Relaxed structures from a DFT study of interstitial B at the 30° Shockley partial in Ge (Fd-3m)

They can include metastable forms and reference structures, such as a clean host or a free molecule. Learned potentials proposed many of the starting structures, and made any amorphous part.

The defect in the dipole's cell (BGe576, net moment 1 μB), relaxed in r2SCAN:
577
Lattice="21.4749 -19.7064 0.976 20.3655 19.7064 -0.8394 0 0 16.0607" pbc="T T T"
Ge 12.511 9.421 -0.344
Ge 28.771 10.256 -0.267
Ge 17.225 6.144 -0.165
Ge 26.497 6.96 -0.171
Ge 19.524 9.418 -0.153
Ge 26.473 9.411 -0.189
Ge 14.85 10.236 -0.225
Ge 14.873 12.708 -0.211
Ge 17.28 3.686 -0.091
Ge 24.251 3.684 -0.062
Ge 24.191 6.138 -0.125
Ge 19.546 6.959 -0.132
Ge 21.844 10.235 -0.144
Ge 21.85 12.694 -0.121
Ge 17.214 13.518 -0.135
Ge 24.165 13.515 -0.143
Ge 17.272 15.981 -0.059
Ge 24.203 15.972 -0.08
Ge 21.948 2.859 -0.043
Ge 19.613 16.811 -0.035
Ge 19.749 -0.417 0.092
Ge 15.199 0.405 0.076
Ge 22.048 0.404 0.074
Ge 12.935 -0.429 0.156
Ge 12.97 -2.899 0.289
Ge 26.9 -2.868 0.272
Ge 29.303 -6.985 0.419
Ge 31.612 -3.68 0.434
Ge 34.05 -0.662 0.435
Ge 10.746 -6.299 0.465
Ge 31.63 -6.152 0.516
Ge 10.74 -3.893 0.461
Ge 8.409 -7.02 0.59
Ge 34.003 -3.047 0.674
Ge 6.139 -2.892 0.702
Ge 6.202 -0.407 0.875
Ge 3.946 0.429 0.971
Ge 41.277 -0.423 1.111
Ge 38.987 0.423 1.161
Ge 4.232 2.886 1.2
Ge 6.602 3.686 1.281
Ge 6.646 6.152 1.367
Ge 34.569 3.735 1.53
Ge 34.584 6.186 1.544
Ge 8.996 6.936 1.579
Ge 11.343 10.265 1.637
Ge 13.712 6.135 1.744
Ge 29.961 7.01 1.694
Ge 29.944 9.45 1.707
Ge 9.6 -0.651 1.794
Ge 11.436 2.81 1.753
Ge 32.259 2.983 1.819
Ge 13.756 3.67 1.832
Ge 27.671 6.15 1.825
Ge 16.041 6.958 1.825
Ge 16.028 9.422 1.796
Ge 18.357 10.237 1.849
Ge 25.314 10.227 1.826
Ge 25.313 12.678 1.844
Ge 18.461 2.861 1.94
Ge 25.427 2.863 1.946
Ge 20.774 3.68 1.95
Ge 27.723 3.694 1.894
Ge 20.715 6.136 1.886
Ge 23.028 6.955 1.88
Ge 23.003 9.409 1.86
Ge 18.371 12.7 1.874
Ge 20.698 13.519 1.894
Ge 25.562 0.406 2.037
Ge 20.748 15.979 1.964
Ge 23.073 16.807 1.951
Ge 16.289 -0.42 2.136
Ge 23.259 -0.419 2.069
Ge 30.116 -0.395 2.096
Ge 11.75 0.384 2.135
Ge 18.589 0.407 2.095
Ge 18.757 -16.808 2.192
Ge 21.084 -15.984 2.172
Ge 21.137 -13.524 2.248
Ge 21.07 -3.691 2.211
Ge 16.422 -2.875 2.227
Ge 23.384 -2.874 2.217
B 33.955 0.149 2.206
Ge 16.523 -12.69 2.307
Ge 23.464 -12.708 2.263
Ge 16.523 -10.238 2.335
Ge 23.479 -10.246 2.296
Ge 18.835 -9.419 2.293
Ge 25.809 -9.435 2.343
Ge 18.812 -6.965 2.28
Ge 25.797 -6.97 2.324
Ge 14.173 -6.163 2.349
Ge 21.126 -6.147 2.269
Ge 14.13 -3.709 2.293
Ge 28.095 -3.684 2.321
Ge 28.126 -6.152 2.403
Ge 9.581 -3.007 2.434
Ge 30.423 -2.831 2.395
Ge 30.489 -10.284 2.509
Ge 11.896 -9.458 2.464
Ge 11.882 -7.019 2.484
Ge 32.83 -6.956 2.565
Ge 7.253 -6.214 2.615
Ge 35.169 -6.133 2.749
Ge 7.276 -3.776 2.654
Ge 35.195 -3.644 2.797
Ge 7.579 0.376 2.798
Ge 32.142 0.704 2.79
Ge 37.563 -2.86 2.907
Ge 2.831 -0.427 2.971
Ge 0.549 0.42 3.026
Ge 37.749 -0.385 3.121
Ge 7.802 2.823 3.27
Ge 35.523 0.585 3.398
Ge 35.711 3.019 3.546
Ge 10.177 6.079 3.623
Ge 33.432 7.012 3.577
Ge 10.174 3.583 3.686
Ge 31.088 6.315 3.727
Ge 12.512 6.937 3.723
Ge 12.513 9.421 3.673
Ge 28.788 10.241 3.743
Ge 31.095 3.912 3.774
Ge 17.22 6.138 3.849
Ge 26.507 6.967 3.837
Ge 26.479 9.418 3.823
Ge 14.847 10.25 3.782
Ge 14.861 12.728 3.794
Ge 14.953 2.853 3.884
Ge 28.875 2.881 3.908
Ge 17.275 3.678 3.925
Ge 24.257 3.682 3.948
Ge 24.202 6.138 3.886
Ge 19.542 6.955 3.882
Ge 19.525 9.415 3.858
Ge 21.846 10.234 3.868
Ge 21.859 12.694 3.889
Ge 17.202 13.535 3.872
Ge 24.178 13.514 3.867
Ge 17.244 16.002 3.939
Ge 24.225 15.973 3.927
Ge 21.954 2.861 3.968
Ge 19.59 16.814 3.977
Ge 19.798 -0.415 4.091
Ge 26.623 -0.42 4.111
Ge 15.077 0.401 4.123
Ge 22.096 0.406 4.073
Ge 28.884 0.402 4.056
Ge 22.22 -16.815 4.168
Ge 24.56 -15.986 4.192
Ge 17.662 -15.938 4.242
Ge 17.596 -3.694 4.234
Ge 24.561 -3.698 4.249
Ge 19.899 -2.87 4.207
Ge 12.77 -0.455 4.232
Ge 17.68 -13.49 4.3
Ge 24.619 -13.525 4.274
Ge 19.995 -12.685 4.267
Ge 26.959 -12.715 4.34
Ge 19.997 -10.231 4.299
Ge 22.316 -9.421 4.301
Ge 15.345 -6.969 4.344
Ge 22.293 -6.964 4.287
Ge 24.614 -6.155 4.315
Ge 17.651 -6.148 4.289
Ge 12.972 -2.902 4.31
Ge 26.876 -2.869 4.289
Ge 13.069 -10.262 4.439
Ge 26.984 -10.245 4.366
Ge 15.368 -9.419 4.354
Ge 29.331 -6.948 4.439
Ge 29.324 -9.432 4.487
Ge 10.699 -6.17 4.487
Ge 31.668 -6.088 4.535
Ge 10.684 -3.708 4.491
Ge 31.676 -3.589 4.477
Ge 8.406 -7.018 4.604
Ge 6.185 -2.925 4.706
Ge 34.055 -2.802 4.838
Ge 6.404 -0.458 4.818
Ge 4.103 0.408 4.93
Ge 41.193 -0.417 5.137
Ge 38.895 0.424 5.185
Ge 4.257 2.877 5.201
Ge 34.376 -0.37 5.345
Ge 32.212 0.724 5.253
Ge 6.618 3.68 5.274
Ge 6.658 6.15 5.371
Ge 34.57 3.851 5.559
Ge 34.584 6.272 5.588
Ge 9.003 6.938 5.588
Ge 11.345 10.272 5.649
Ge 32.269 3.094 5.731
Ge 11.407 2.791 5.782
Ge 13.703 6.122 5.763
Ge 27.659 6.161 5.848
Ge 16.034 6.952 5.836
Ge 29.944 7.039 5.77
Ge 16.026 9.42 5.8
Ge 29.937 9.471 5.754
Ge 25.314 10.224 5.84
Ge 13.74 3.651 5.852
Ge 27.702 3.706 5.901
Ge 20.719 6.135 5.896
Ge 23.031 6.953 5.89
Ge 23.003 9.407 5.871
Ge 18.356 10.236 5.856
Ge 18.374 12.701 5.873
Ge 25.309 12.673 5.864
Ge 20.703 13.518 5.9
Ge 30.176 -0.366 6.044
Ge 18.468 2.86 5.951
Ge 25.411 2.868 5.972
Ge 20.778 3.68 5.962
Ge 20.755 15.978 5.961
Ge 23.083 16.809 5.95
Ge 16.328 -0.421 6.101
Ge 23.216 -0.418 6.123
Ge 18.619 0.407 6.077
Ge 25.501 0.412 6.11
Ge 18.759 -16.813 6.223
Ge 21.084 -15.982 6.195
Ge 21.066 -3.689 6.23
Ge 16.428 -2.876 6.233
Ge 23.377 -2.872 6.236
Ge 21.133 -13.522 6.267
Ge 16.535 -12.663 6.327
Ge 23.46 -12.701 6.282
Ge 23.48 -10.24 6.312
Ge 18.841 -9.408 6.313
Ge 18.812 -6.957 6.302
Ge 25.802 -6.962 6.339
Ge 21.124 -6.144 6.289
Ge 14.136 -3.712 6.314
Ge 28.094 -3.667 6.336
Ge 11.58 0.356 6.257
Ge 16.529 -10.218 6.355
Ge 25.811 -9.427 6.361
Ge 11.886 -7.022 6.446
Ge 14.178 -6.165 6.357
Ge 28.132 -6.137 6.416
Ge 30.423 -2.805 6.413
Ge 30.494 -10.281 6.522
Ge 11.895 -9.458 6.452
Ge 32.836 -6.947 6.582
Ge 7.248 -6.222 6.635
Ge 9.551 -2.999 6.582
Ge 7.256 -3.786 6.701
Ge 35.18 -6.148 6.776
Ge 35.22 -3.673 6.848
Ge 37.582 -2.876 6.946
Ge 2.893 -0.422 6.913
Ge 7.402 0.413 6.917
Ge 0.604 0.419 6.972
Ge 37.751 -0.406 7.212
Ge 9.535 -0.647 7.255
Ge 7.768 2.846 7.301
Ge 35.456 0.465 7.373
Ge 35.664 2.931 7.509
Ge 10.168 6.083 7.64
Ge 33.419 7.053 7.615
Ge 10.156 3.59 7.705
Ge 31.118 6.223 7.75
Ge 12.507 6.936 7.737
Ge 12.515 9.42 7.683
Ge 31.127 3.778 7.786
Ge 26.471 9.415 7.842
Ge 14.855 10.233 7.795
Ge 28.768 10.263 7.768
Ge 14.882 12.704 7.804
Ge 14.968 2.851 7.896
Ge 28.858 2.908 7.917
Ge 17.283 3.682 7.934
Ge 17.229 6.138 7.857
Ge 24.188 6.141 7.906
Ge 19.549 6.957 7.893
Ge 26.493 6.965 7.86
Ge 19.527 9.416 7.868
Ge 21.847 10.233 7.881
Ge 21.854 12.691 7.902
Ge 17.222 13.516 7.884
Ge 24.169 13.513 7.882
Ge 24.205 15.97 7.942
Ge 29.012 0.455 8.037
Ge 21.943 2.861 7.988
Ge 24.245 3.687 7.97
Ge 17.285 15.978 7.952
Ge 19.626 16.808 7.988
Ge 19.746 -0.415 8.125
Ge 26.725 -0.409 8.104
Ge 15.203 0.404 8.106
Ge 22.043 0.406 8.11
Ge 22.241 -16.817 8.175
Ge 24.578 -15.989 8.195
Ge 19.89 -2.869 8.225
Ge 12.938 -0.429 8.186
Ge 17.621 -15.972 8.253
Ge 17.664 -13.514 8.318
Ge 24.627 -13.527 8.281
Ge 19.983 -12.698 8.284
Ge 26.967 -12.723 8.349
Ge 19.995 -10.239 8.315
Ge 22.315 -9.422 8.317
Ge 22.297 -6.964 8.302
Ge 17.64 -6.143 8.308
Ge 24.619 -6.149 8.33
Ge 17.587 -3.688 8.253
Ge 24.564 -3.689 8.264
Ge 12.971 -2.9 8.319
Ge 26.884 -2.863 8.307
Ge 26.987 -10.251 8.378
Ge 15.361 -9.415 8.375
Ge 15.334 -6.967 8.365
Ge 13.045 -10.216 8.468
Ge 29.324 -9.435 8.5
Ge 29.327 -6.951 8.454
Ge 10.747 -6.3 8.496
Ge 10.741 -3.894 8.491
Ge 31.665 -3.597 8.493
Ge 8.408 -7.014 8.622
Ge 31.662 -6.094 8.551
Ge 6.142 -2.895 8.727
Ge 34.04 -2.829 8.861
Ge 6.21 -0.41 8.892
Ge 3.957 0.429 8.982
Ge 41.317 -0.427 9.114
Ge 39.041 0.419 9.163
Ge 4.238 2.886 9.227
Ge 34.238 -0.375 9.326
Ge 6.606 3.686 9.309
Ge 6.649 6.153 9.396
Ge 34.563 3.79 9.552
Ge 34.582 6.226 9.586
Ge 8.998 6.937 9.607
Ge 11.347 10.262 9.662
Ge 9.599 -0.652 9.822
Ge 11.436 2.808 9.782
Ge 32.26 3.022 9.797
Ge 13.714 6.131 9.771
Ge 16.046 6.945 9.846
Ge 29.943 7.042 9.752
Ge 16.037 9.404 9.81
Ge 29.936 9.474 9.754
Ge 13.757 3.667 9.861
Ge 27.705 3.709 9.93
Ge 20.713 6.139 9.916
Ge 27.66 6.164 9.863
Ge 23.026 6.957 9.913
Ge 23.001 9.411 9.891
Ge 18.362 10.23 9.872
Ge 25.313 10.23 9.858
Ge 18.382 12.69 9.892
Ge 25.311 12.68 9.876
Ge 20.706 13.513 9.919
Ge 18.461 2.864 9.972
Ge 25.415 2.87 9.983
Ge 20.773 3.682 9.983
Ge 20.761 15.971 9.986
Ge 23.083 16.804 9.976
Ge 23.243 -0.416 10.114
Ge 30.087 -0.388 10.093
Ge 18.589 0.41 10.13
Ge 25.537 0.413 10.091
Ge 18.776 -16.815 10.22
Ge 21.095 -15.983 10.198
Ge 21.066 -3.689 10.243
Ge 16.289 -0.418 10.169
Ge 11.749 0.382 10.164
Ge 21.141 -13.524 10.277
Ge 16.526 -12.679 10.343
Ge 23.467 -12.707 10.293
Ge 23.481 -10.245 10.326
Ge 18.837 -9.415 10.325
Ge 18.812 -6.961 10.312
Ge 21.124 -6.145 10.301
Ge 14.13 -3.706 10.326
Ge 16.423 -2.873 10.259
Ge 23.377 -2.871 10.25
Ge 16.525 -10.23 10.369
Ge 25.81 -9.433 10.373
Ge 25.798 -6.969 10.354
Ge 14.172 -6.158 10.383
Ge 28.126 -6.147 10.433
Ge 28.084 -3.681 10.353
Ge 30.406 -2.821 10.429
Ge 32.241 0.654 10.391
Ge 30.493 -10.284 10.536
Ge 11.891 -9.443 10.508
Ge 11.879 -7.008 10.522
Ge 9.58 -3.008 10.464
Ge 32.844 -6.958 10.589
Ge 7.252 -6.213 10.649
Ge 7.274 -3.775 10.686
Ge 35.195 -6.176 10.775
Ge 35.247 -3.709 10.836
Ge 7.573 0.374 10.827
Ge 37.614 -2.9 10.941
Ge 2.862 -0.43 10.985
Ge 0.592 0.418 11.029
Ge 37.916 -0.44 11.146
Ge 35.667 0.416 11.166
Ge 7.801 2.82 11.299
Ge 35.708 2.889 11.484
Ge 33.43 7.016 11.619
Ge 10.172 3.579 11.715
Ge 10.175 6.074 11.651
Ge 12.515 9.41 11.697
Ge 31.106 3.884 11.779
Ge 31.094 6.293 11.754
Ge 12.511 6.929 11.75
Ge 14.86 10.206 11.801
Ge 28.783 10.248 11.79
Ge 14.891 12.665 11.801
Ge 14.951 2.854 11.916
Ge 28.876 2.89 11.929
Ge 17.219 6.139 11.881
Ge 24.198 6.141 11.922
Ge 19.541 6.957 11.914
Ge 26.502 6.973 11.877
Ge 19.524 9.416 11.89
Ge 26.475 9.423 11.859
Ge 21.844 10.235 11.9
Ge 21.858 12.695 11.922
Ge 17.221 13.502 11.899
Ge 24.177 13.515 11.901
Ge 21.952 2.863 12.004
Ge 17.274 3.679 11.957
Ge 24.254 3.686 11.987
Ge 17.282 15.962 11.968
Ge 24.224 15.974 11.96
Ge 19.618 16.802 12.005
Ge 19.795 -0.413 12.131
Ge 26.655 -0.413 12.139
Ge 22.092 0.409 12.118
Ge 28.926 0.419 12.086
Ge 22.23 -16.816 12.194
Ge 24.566 -15.986 12.221
Ge 19.897 -2.868 12.24
Ge 15.075 0.403 12.155
Ge 17.644 -15.978 12.254
Ge 17.674 -13.521 12.326
Ge 24.622 -13.525 12.303
Ge 19.989 -12.7 12.295
Ge 19.994 -10.241 12.328
Ge 22.313 -9.426 12.33
Ge 22.291 -6.968 12.316
Ge 24.613 -6.155 12.344
Ge 17.651 -6.147 12.321
Ge 17.595 -3.693 12.267
Ge 24.558 -3.696 12.279
Ge 12.97 -2.9 12.342
Ge 26.872 -2.866 12.32
Ge 12.767 -0.453 12.264
Ge 26.961 -12.716 12.369
Ge 26.986 -10.246 12.394
Ge 15.367 -9.417 12.387
Ge 15.345 -6.968 12.377
Ge 13.068 -10.259 12.477
Ge 29.326 -9.436 12.515
Ge 29.334 -6.952 12.465
Ge 10.696 -6.164 12.524
Ge 10.681 -3.703 12.525
Ge 31.695 -3.605 12.49
Ge 8.403 -7.012 12.644
Ge 31.675 -6.101 12.556
Ge 6.183 -2.923 12.739
Ge 34.098 -2.863 12.835
Ge 6.4 -0.457 12.854
Ge 4.098 0.406 12.967
Ge 32.36 0.621 12.967
Ge 34.532 -0.423 13.114
Ge 41.287 -0.433 13.148
Ge 39.024 0.411 13.191
Ge 4.255 2.875 13.234
Ge 6.616 3.675 13.305
Ge 6.655 6.144 13.401
Ge 34.599 3.763 13.533
Ge 34.597 6.204 13.593
Ge 9.001 6.93 13.617
Ge 32.308 2.97 13.676
Ge 11.343 10.255 13.674
Ge 11.404 2.792 13.814
Ge 13.701 6.123 13.795
Ge 29.959 7.01 13.804
Ge 16.026 9.415 13.84
Ge 29.944 9.45 13.788
Ge 13.738 3.652 13.883
Ge 27.714 3.702 13.932
Ge 20.715 6.138 13.93
Ge 27.664 6.157 13.88
Ge 16.033 6.95 13.872
Ge 23.027 6.956 13.925
Ge 23 9.41 13.906
Ge 18.356 10.232 13.894
Ge 25.31 10.226 13.876
Ge 18.376 12.695 13.916
Ge 25.305 12.675 13.899
Ge 20.703 13.517 13.937
Ge 30.314 -0.376 14.002
Ge 18.465 2.863 13.985
Ge 25.422 2.865 14.003
Ge 20.775 3.682 13.996
Ge 20.758 15.977 14.004
Ge 23.084 16.809 13.988
Ge 16.324 -0.42 14.134
Ge 18.613 0.409 14.111
Ge 25.534 0.409 14.145
Ge 18.766 -16.822 14.24
Ge 21.086 -15.984 14.219
Ge 23.238 -0.418 14.157
Ge 21.136 -13.525 14.295
Ge 16.533 -12.682 14.349
Ge 23.461 -12.703 14.311
Ge 23.48 -10.242 14.341
Ge 18.838 -9.417 14.342
Ge 18.811 -6.963 14.332
Ge 21.124 -6.146 14.319
Ge 14.134 -3.712 14.346
Ge 21.068 -3.69 14.261
Ge 16.426 -2.876 14.265
Ge 23.38 -2.873 14.268
Ge 11.575 0.358 14.289
Ge 16.527 -10.233 14.381
Ge 25.81 -9.43 14.39
Ge 25.802 -6.965 14.366
Ge 14.177 -6.165 14.389
Ge 28.134 -6.144 14.44
Ge 28.099 -3.671 14.355
Ge 30.434 -2.824 14.417
Ge 30.49 -10.292 14.55
Ge 11.895 -9.46 14.487
Ge 11.884 -7.023 14.48
Ge 32.832 -6.97 14.605
Ge 9.547 -2.996 14.616
Ge 7.244 -6.217 14.672
Ge 7.252 -3.782 14.737
Ge 35.202 -6.24 14.768
Ge 35.264 -3.799 14.8
Ge 37.607 -2.924 14.96
Ge 2.892 -0.422 14.962
Ge 0.601 0.414 15.029
Ge 7.393 0.414 14.955
Ge 35.661 0.41 15.108
Ge 37.902 -0.466 15.173
Ge 9.53 -0.644 15.29
Ge 7.765 2.846 15.334
Ge 35.671 2.865 15.513
Ge 33.436 7.01 15.623
Ge 10.154 3.59 15.738
Ge 10.166 6.083 15.673
Ge 31.179 3.669 15.785
Ge 31.152 6.143 15.761
Ge 12.505 6.937 15.77
Ge 14.966 2.853 15.928
Ge 28.881 2.889 15.938
Ge 29.123 0.445 16.035
Ge 26.801 -0.413 16.121
Ge 22.231 -16.82 16.207
Ge 24.57 -15.994 16.227
Ge 17.614 -15.988 16.27
Ge 17.662 -13.527 16.341
Ge 24.621 -13.534 16.312
Ge 19.981 -12.705 16.312
Ge 19.994 -10.245 16.343
Ge 22.314 -9.425 16.347
Ge 22.299 -6.965 16.331
Ge 17.639 -6.148 16.337
Ge 17.587 -3.692 16.282
Ge 24.574 -3.689 16.292
Ge 19.89 -2.871 16.255
Ge 26.96 -12.734 16.379
Ge 26.976 -10.266 16.408
Ge 15.361 -9.427 16.4
Ge 15.333 -6.976 16.393
Ge 24.623 -6.149 16.359
Ge 13.051 -10.247 16.488
Ge 29.31 -9.46 16.529
